With HSEsol, we obtain for ScZrNi4Al2 (space group P-6m2) a mean atomic volume of 14 Å³ per atom.